| compound | symmetry | system | functional | remark | result |
|---|---|---|---|---|---|
| CaSi₂ | R-3m, no. 166 | silicon vacancy complexed with a chlorine interstitial (V_Si–Clᵢ), vacant Si 6c position whose closest neighbor is Si, 2.38 Å away | r²SCAN + defect scattering theory | not checked against measurements | orientationally averaged specific residual resistivity (dilute limit) 114 μΩ cm per at.%; specific residual resistivity along the a axis (dilute limit) 105 μΩ cm per at.%; specific residual resistivity along the c axis (dilute limit) 132 μΩ cm per at.% |
| Pca2₁ HfO₂ with Sr on 6.25% and W on 6.25% of the cation sites | - | zero external stress, random alloy modelled by one Hf₂₈Sr₂W₂O₆₄ SQS | r²SCAN+rVV10 | not checked against measurements | a-axis lattice constant 5.249 angstrom; b-axis length 5.051 angstrom; c-axis lattice parameter 5.076 angstrom |
| surface reaction Ru(chd)(CO)₃* -> Ru(cyclo[CH₂CHCHCHCHCH])(CO)₃* + H* on the (10-15) surface of Ru precovered with 5.9 CO per nm² | - | 1.69 nm² cell, chd: 1,3-cyclohexadiene | r²SCAN+rVV10//rev-vdW-DF2 | the same calculation in rev-vdW-DF2 missed its lab check on clean surfaces' barriers; the barrier may be far too high, as the path may not begin at the reactant's lowest pose; the clean surface was searched harder than the layer; it binds differently on the clean surface; the clean surface's cell may differ in width | change in apparent activation energy relative to the clean surface, both measured from the gas phase 1.11 eV |
| AuAl2 | Fm-3m | interstitial B, another low site, B next to 1 Au and 4 Al, 1.40 Å from the nearest ideal Au site | RPBE on rescaled r²SCAN geometries | not checked against measurements; the lowest interstitial has a host atom off its site, which may take a high barrier to reach | ΔE vs. r2SCAN ground-state site (B coordinated by 8 Al, off-site host Au), excl. ZPE 0.08 eV |
| monoclinic HfO₂ | - | zirconium atom occupying a hafnium lattice site complexed with a tungsten atom occupying a hafnium lattice site (Zr_Hf–W_Hf), charge 0, spin 1, about C1 symmetry, nucleus: Hf with 7 O at 2.05 to 2.24 Å, 3.42 Å from the atom with the most spin | DD-PBE0 on HSE06 geometries | hardly checked against measurements for such a metal; the isotropic part lacks core polarization | isotropic hyperfine coupling constant of ¹⁷⁷Hf 5.33 MHz; dipolar ¹⁷⁷Hf hyperfine coupling constant T (A∥ = a_iso + 2T) 0.20 MHz |
| Si-I | - | oxygen interstitial complexed with a substitutional sulfur dopant (Oᵢ–S_Si), most stable configuration of each charge state | DD-r²SCAN | - | lowest of the three principal elastic dipole components, charge +2, Fermi level pinned to the VBM (positive = lattice dilation) 1.6 eV; P_2 (principal elastic dipole components ordered P_1 ≤ P_2 ≤ P_3, positive = expansive), q = +2, E_F = E_VBM 2.6 eV; maximum principal elastic dipole, charge +2, E_F − E_VBM = 0 (positive for expansion) 15.9 eV |
| amorphous 1:4:1 indium-gallium-zinc oxide | - | Ga atom (with a share of the trapped electrons; neighbours O at 1.86, 1.92 and 1.99 Å; nearest metal Ga at 2.47 Å; 1.73 Å from the defect) at an O vacancy (charge 0; the missing O was bonded to 3 Ga; nearest metals Ga at 1.5 Å, Ga at 1.7 Å, Ga at 2.5 Å, Ga at 3.3 Å and Ga at 3.5 Å) | LAK ΔSCF on r²SCAN geometries | not checked against measurements; a learned potential made the glass | Ga 2p XPS binding energy shift vs. the mean over Ga atoms in the defect-free film -0.43 eV |
| gaseous Rh(hfac)(NH2)2(CO) | - | hfac: hexafluoroacetylacetonate | ωB97X-D3(BJ) | - | molecular dipole moment 3.31 D |
| single Pt atom adsorbed at the B step edge (triangular microfacet) of Pd(111) | - | - | DFT-PBEsol | the same calculation in r2SCAN+rVV10 missed its lab check on metal adatoms; the program warned about an electronic state; one such structure, met by chance | E_ads (free-atom reference) after it has entered or rearranged the surface -6.013 eV |
| 3.6 I atoms nm⁻² on initially bare CoSi₂(111) ending in a Si-Co-Si trilayer | - | reaction I(g) → I(surface), surface area of 1.10 nm² per cell | r²SCAN+rVV10 | not checked against measurements | integral reaction energy at this coverage, averaged from zero coverage -2.71 eV |
| amorphous indium-zinc oxide (1:3 In:Zn) | - | O atom (of a hydroxyl; neighbours Zn at 2.01 Å (which has 4 O), In at 2.10 Å (5 O), In at 2.54 Å (6 O); H at 0.997 Å; 1.0 Å from the defect) at interstitial H (charge +1; as a hydroxyl; nearest metals Zn at 2.3 Å, Zn at 2.5 Å, In at 2.8 Å, In at 2.8 Å and In at 3.0 Å), broadened by 1 eV, energy scale aligned to the experimental peak of ZnO | r²SCAN with half a core hole | not checked against measurements; a learned potential made the glass; includes a lasting rearrangement of the glass | O K-edge XAS peak cross-section (1st of 4 peaks) 0.51 Mb; O K-edge XAS peak cross-section (peak 2 of 4) 1.22 Mb; O K-edge absorption cross section at the 3rd of 4 peaks 1.08 Mb; cross section at the 4th of 4 maxima in the O K-edge XANES 1.01 Mb |
| an O vacancy near the interface of amorphous Al2O3 on monolayer WSe2 | - | 5.8 Å into the amorphous Al2O3 from interface 1, at a site bonded to 4 Al | HSE06+D3(BJ) | one site in one model; shallow levels aren't counted; a lower structure may be missing | stable net charge for a Fermi energy anywhere between the band edges of the WSe₂ monolayer 2 e |
| amorphous In-Ga-Zn oxide (In:Ga:Zn = 3:2:1) | - | O atom (bonded to 2 In and 1 Ga; 3.14 Å from the defect) at an O vacancy holding one H (charge +1; as H on metal; the missing O was bonded to 1 In, 2 Ga and 1 Zn; nearest metals Ga at 1.8 Å, In at 2.0 Å, Ga at 2.6 Å, Zn at 3.1 Å and Ga at 3.2 Å) | DFT-r2SCAN | not checked against measurements; a learned potential made the glass; without the cell's charged background, about 0.2 eV higher per unit of positive charge; with the core hole its sign may differ | initial-state O 1s core-level binding energy shift relative to the O average in the defect-free film -0.09 eV; initial-state ΔBE(O 1s) vs. the same atom without the defect 0.03 eV |
| 4H-SiC | - | phosphorus atom occupying a silicon lattice site complexed with an arsenic atom occupying a silicon lattice site (P_Si–As_Si), 4H polytype, charge 0, on the Si site with 4 C at 1.88 to 1.89 Å and the Si site with 4 C at 1.89 to 1.90 Å, atom: P with 4 C at 1.67 to 1.94 Å, part of the defect | HSE06 ΔSCF on r²SCAN geometries | such values missed their lab check, which had only other elements | P 2p BE shift referenced to the phosphorus-on-silicon defect with charge +1 -1.33 eV |
| the gas-phase protolysis Si(CH3)2(OCH3)2 + CH3OH → Si(CH3)(OCH3)3 + CH4 | - | - | transition-state theory with Eckart tunneling on PW6B95-D3(BJ)//ωB97X-D3(BJ) | the same calculation in ωB97M-V missed its lab check on rates | log10 k_HPL at 100 °C (k in cm³/molecule/s) -38.2; log10 k_HPL at 200 °C (k in cm³/molecule/s) -33.4; log10 k_HPL at 300 °C (k in cm³/molecule/s) -30.2; log10 k_HPL at 400 °C (k in cm³/molecule/s) -27.9 |
| splitting of the Si–Si linkage of SiH₃-SiH₃ (a cluster representing silicon) by HF dissolved in water | - | associative attack at 1 molar etchant, with 2 more water molecules included explicitly | r²SCAN-D4/SMD//B3LYP-D4 | this method missed its lab check; the change with temperature is unreliable | base-10 logarithm of the per-bond Eyring rate in s⁻¹ at 80 °C and an etchant concentration of 1 mol L⁻¹ -4.6 |
| interstitial O near the interface of Si4O5N2 on Si(001) | - | 2.7 Å into the amorphous Si4O5N2 from interface 1, bonded to 1 N + 1 Si at charge 0, bonded to 2 Si at charge -2 | TASK | one site in one model; not converged with the cell's size; the same calculation in HSE06 missed its lab check | disproportionation energy U_eff for 2 D^q → D^(q+1) + D^(q−1), q = -1 0.55 eV |
| aqueous reaction Si(NH₂)(OH)₂-NH₂ + H₃PO₄ + H₃O⁺ (Si–N cleavage, silicon nitride cluster model) | - | 1 M pre-complexed etchant, +3 explicit H2O, associative route | PBE0-D3(BJ)/SMD//B3LYP-D4 | this method missed its lab check; ωB97M-V's Si-N barriers are far below those from measured etch rates | Gibbs free energy of activation ΔG‡ at 25 °C for the greatest climb from the reactants or any previously reached minimum 34.3 kJ/mol; log10 of the reaction rate per bond in 1/s from the Eyring equation at 25 °C with the preassociated etchant complex at 1 M 6.8 |
| InGaZnO₄ quenched into the amorphous state at 3 K ps⁻¹ | - | In atom (bonded to 4 O and 1 H; to 5 O without the defect; 1.94 Å from the defect) at interstitial H (charge -1; as H on metal; nearest metals Ga at 1.8 Å, In at 1.9 Å, Ga at 2.6 Å, In at 2.8 Å and Zn at 3.5 Å) | DFT-r2SCAN | not checked against measurements; a learned potential made the glass; usually not the lowest form at this charge; includes a lasting rearrangement of the glass; without the cell's charged background, about 0.2 eV higher per unit of positive charge; with the core hole its sign may differ | initial-state In 1s core-level binding energy shift relative to the In average in the defect-free film 0.05 eV; initial-state ΔBE(In 1s) vs. the same atom without the defect 0.07 eV |
| gaseous RhCp(CO)(PMe3) | - | name: carbonyl(cyclopentadienyl)(trimethylphosphine)rhodium | binary-encounter-Bethe (BEB) theory on G0W0 levels//ωB97X-D3(BJ) | not checked against measurements | total electron-impact ionization cross section Q_ion(8 eV) 0.474 Å²; total electron-impact ionization cross section Q_ion(10 eV) 1.95 Å²; total electron-impact ionization cross section Q_ion(12 eV) 3.85 Å²; total electron-impact ionization cross section Q_ion(15 eV) 7.65 Å²; total electron-impact ionization cross section Q_ion(20 eV) 15.5 Å²; total electron-impact ionization cross section Q_ion(30 eV) 26.5 Å² |
| amorphous Al2O3 on amorphous InGaZnO4 | - | O atom (bonded to 1 Ga at 1.83 Å, 1 Al at 1.84 Å and 1 Cu at 1.91 Å; bonded to the added Cu; 0.7 Å into the amorphous InGaZnO4 from the interface) at Cu on Ga's site with added H (charge 0; spin moment 1 μB; 1.5 Å into the amorphous InGaZnO4 from the interface) in a stack | r²SCAN ΔSCF on HSE06 geometries | atoms' shifts narrowly missed their lab check; one small model of the interface; the mean of any spin-split line; includes a wider rearrangement of the stack | O 1s binding energy shift with respect to the same atom without the defect 0.45 eV |
| SiO₂/Si(001) | - | Si dangling bond (backed by three Si, a centre of the Pb family) near the interface, 0.9 Å into the Si from interface 1, total charge 0, reaction: Si• + H2 → Si-H + H | LC-ωPBE + transition-state theory with a kT/h prefactor | one path at one site in one model; the released atom ends up bonded, not free; the same calculation in HSE06 missed its lab check | log10 of the ZPE-corrected forward rate constant in s⁻¹ at 125 °C 3.9; log10 of the ZPE-corrected forward rate constant in s⁻¹ at 400 °C 7.8 |
| cubic Y₂O₃ | - | hydrogen interstitial complexed with an aluminum atom occupying an yttrium lattice site (Hᵢ–Al_Y), 0 charge state, spin-1/2, at the Y site with 6 O neighbors at an average distance of 2.28 Å, near-C1 symmetry | PBEsol on HSE06 geometries | this charge is never the stable one | integrated spin density summed over all Al sites 0.00 electrons; integrated spin density summed over all H sites 0.49 electrons; integrated spin density summed over all O sites 0.47 electrons; integrated spin density summed over all Y sites 0.04 electrons |
| GaN(10-10) terminated by one OH per top Ga and one H per top N, loaded with 2.0 HF/nm² | - | surface area of 0.99 nm² per cell | HSE06//r²SCAN+rVV10 | a rebuilt layer, which a real surface needn't reach | highest occupied energy level in the top half of the slab with respect to vacuum -6.72 eV; conduction band edge of the slab's upper half on the absolute (vacuum) scale -2.95 eV |
| loss of one H atom from adsorbed CHCHCHC to the Rh(100) surface, leaving CCHCHC* and H* | - | - | RPBE//rev-vdW-DF2 | - | activation energy (E_a) relative to the adsorbed reactant state 0.38 eV |
| baddeleyite (ZrO₂) | - | gold atom occupying a zirconium lattice site (Au_Zr), q = -2, S = 1/2, approximately C1 symmetry | PBEsol on HSE06 geometries | - | integrated spin density summed over all Au sites 0.47 electrons; integrated spin density summed over all O sites 0.47 electrons; integrated spin density summed over all Zr sites 0.06 electrons |
| first TS of aqueous HF-mediated Nb-N bond cleavage in the oxidised Nb nitride surface model cluster NbO(OH)₂-NHNbO(OH)₂ | - | 3 further explicit waters, etchant at 1 mol/L, a path on which the metal first binds the new group; at this point: Nb-F forms | ωB97M-V/SMD//B3LYP-D4 | - | Wiberg bond order (WBO) of the niobium–nitrogen bond to the leaving group 0.39; intrinsic atomic orbital partial charge on the central niobium atom 1.83 e; leaving N atom charge (IAO) -0.95 e; Wiberg index of the developing Nb···F bond 0.04 |
| amorphous indium-gallium oxide (3:1 In:Ga) | - | In atom (bonded to 5 O at 2.11 to 2.22 Å), quenched structure 6, no defects | HSE06 on r²SCAN geometries | such values missed their lab check, which had only other elements; a learned potential made the glass | quadrupole coupling constant C_Q of ¹¹⁵In 213 MHz |
| RuAl(110), terrace coverage 9.0 F/nm² | - | etch step *RuF3 + *F → RuF4(g) (the Ru is an adatom, and takes F from the terrace), surface area of 1.00 nm² per cell | r²SCAN+rVV10 | not checked against measurements; r2SCAN+rVV10's magnetism here may be an artefact; the initial surface has a lower form | energy of reaction forming the adsorbed product, lowest-energy structure found 0.87 eV |
| bilayer of BiTeBr (Te-Bi-Br from the bottom) on BiTeBr (Br-Bi-Te from the bottom) in AcB BaC stacking | - | stacking listed bottom to top, anions in uppercase | r²SCAN+rVV10 | not checked against measurements | ΔE vs. AcB CbA stacking 88.90 meV per unit cell; vertical distance between the nearest atomic planes of adjacent layers 4.095 angstrom |
| amorphous indium-gallium oxide (1:2 In:Ga) | - | O atom (bonded to 2 In and 2 Ga; to 2 In and 1 Ga without the defect; 3.80 Å from the defect) at an O vacancy holding two H (charge +2; as one H on metal and a hydroxyl; the missing O was bonded to 3 Ga; nearest metals Ga at 1.8 Å, Ga at 2.3 Å, Ga at 2.7 Å, Ga at 3.0 Å and Ga at 3.0 Å) | HSE06 on r²SCAN geometries | such values missed their lab check; a learned potential made the glass | C_Q(¹⁷O) -2.44 MHz |
| HfSiO₄ | I4₁/amd, no. 141 | nitrogen atom occupying an oxygen lattice site complexed with a nitrogen atom occupying an oxygen lattice site (N_O–N_O), charge +1, spin 1/2, about C1 symmetry, nucleus: N with 1 N at 1.37 Å, 1 Si at 1.76 Å and 2 Hf at 2.25 to 2.39 Å, part of the defect, 1.37 Å from the atom with the most spin | DFT-HSE06 | a lower, rearranged state exists | isotropic ¹⁴N hfcc 11.5 MHz; dipolar hyperfine coupling T of ¹⁴N (A∥ = A_iso + 2T) 12.5 MHz; ¹⁴N nuclear quadrupole coupling constant 4.31 MHz; asymmetry parameter η 0.83; Voronoi atomic spin population ρ 0.234 electrons; l = 0 projected spin population in the atom's PAW sphere 0.007 electrons |